Computed values

According to DFT-PBEsol, ordered NiGe$_{0.125}$Si$_{0.875}$ (No. 6) has a density of states within about 0.4 eV of the Fermi energy of 0.272 states/eV per atom.
According to mBJ, scheelite SrWO$_4$ (No. 88) (+1.2% uniaxial strain along [001]) (remark: doubtful) has an electron effective mass of 4.31 m0.
According to PET-OMat-S (machine-learned potential), Ag1 Co4 (No. 5) (+4.5% shear strain between [100] and [010]) has an energy relative to the unstrained structure of 4.544 meV per atom and a shear component of the stress tensor of 2.590 GPa.
At the DFT (LDA) level, cadmoselite (CdSe) (+1.5% shear strain between [11-20] and [1-100]) shows an energy relative to the unstrained structure of 0.294 meV per atom and a shear component of the stress tensor of 0.232 GPa.
According to PET-MAD-S 1.6+D3(BJ) (machine-learned potential), ordered Sc$_{0.75}$Al$_{0.25}$N (No. 166) has a V/N of 10.4 Å^3/atom.
At the DFT-PBEsol level, RuNiAl2 (Pmn21) (remark: doubtful: it includes the strain energy of another functional's geometry) shows an E$_{form}$ of -0.29 eV/atom.
At the DFT-PBE level, Si4 Ta1 Ti3 (No. 47) (+1% biaxial strain in the (100) plane) shows a unit-cell parameter a of 3.561 Å, a lattice constant b of 4.447 Å, a c lattice constant of 7.644 Å, a theoretical density of 5.992 g/cm^3, a mean NN distance of 2.605 Å and a shortest center-to-vertex distance in the Ti coordination polyhedron of 2.587 Å.
According to r2SCAN+D3(BJ), In2Ga3AuSb6 (P3m1) has a density of states within about 0.4 eV of the Fermi energy of 0.261 states/eV per atom.
At the DFT-PBEsol level, Hf1 O6 Sn1 Zn2 (No. 146) (-0.5% uniaxial strain along [11-20]) shows a unit-cell parameter a of 5.273 Å, a c lattice constant of 14.20 Å, a theoretical density of 7.657 g/cm^3, a mean NN distance of 1.998 Å, a shortest center-to-vertex distance in the Zn coordination polyhedron of 1.977 Å and a largest Zn–ligand distance in the first coordination shell of 1.998 Å.
According to DFT-PBEsol, Ba2SrTi3O9 (Amm2) (-2.4% biaxial strain in the (001) plane) has a V/N of 12.0 Å^3/atom.
When Mn1 Te1 (NiAs type, P63/mmc) at ambient pressure is measured, the ordered moment is 5 μB (for Mn). According to DFT-PBEsol, Mn1 Te1 (No. 119) (at 1.5 GPa) has a maximum spin magnetic moment on a single atom of 3.977 Bohr magnetons.
According to DFT-PBE, ordered Zr$_{0.5}$Ti$_{0.5}$Si (No. 65) has a theoretical density of 4.938 g/cm^3, a mean NN distance of 2.648 Å, a unit-cell parameter a of 3.785 Å, a lattice constant b of 4.544 Å, a c lattice constant of 7.636 Å and a ⟨d$_{NN}$⟩ (Zr site, 12-fold coordination) of 2.924 Å.
At the DFT-PBEsol level, chalcopyrite MgSiAs$_2$ (No. 122) shows a Debye characteristic temperature from elastic data of 319.3 K.
According to MACE-MPA-0 (machine-learned potential), Cl1 Na2 O8 P1 (No. 143) (+1.5% uniaxial strain along [0001]) has an energy relative to the unstrained structure of 0.467 meV per atom and a stress along the uniaxial loading direction (positive for tension) of 0.408 GPa.
According to DFT-r2SCAN, a sheet of Sb4Se3Te3 (remark: doubtful) has an IP of 5.07 eV.
According to DFT-PBE, GaBP2 (R3m) (-1.6% biaxial strain in the (0001) plane) (remark: doubtful: the gap is so narrow that the bands may be inverted) has an electron effective mass of 0.32 m0.
At the PBE+D3(BJ) level, rock-salt RbBr (Fm-3m) (-2% uniaxial strain along [001]) shows an electron effective mass of 0.37 m0.
At the DFT-PBEsol level, C3 Ta1 Zr2 (No. 139) shows a density of states within about 0.2 eV of the Fermi energy of 0.239 states/eV per atom.
At the SevenNet-l3i5 (machine-learned potential) level, Ir2RhCoAl4 (P4/mmm) shows an E$_{form}$ of -0.91 eV/atom.
At the DFT (LDA) level, Co1 Ni1 Pd1 Si6 (No. 156) (remark: doubtful: it includes the strain energy of another functional's geometry) shows an E$_{form}$ of -0.46 eV/atom.
According to SevenNet-0+D3(BJ) (machine-learned potential), ordered Sn$_{0.5}$Si$_{0.5}$ZrO$_4$ (No. 35) (remark: without LO-TO splitting) has a highest phonon wavenumber at q = 0 (without LO–TO splitting) of 791 1/cm.
According to PET-OMat-S (machine-learned potential), WS3 (P-421m) (remark: doubtful: it includes the strain energy of another functional's geometry) has an E$_{form}$ of -0.21 eV/atom.
According to optB88-vdW, Cd1 O4 Sn3 (No. 99) has a V/N of 18.9 Å^3/atom.
According to PBE+D3(BJ), Cl8 Sc1 Ta1 (No. 3) (+1% biaxial strain in the (001) plane) has a calculated E$_g$^dir of 2.140 eV.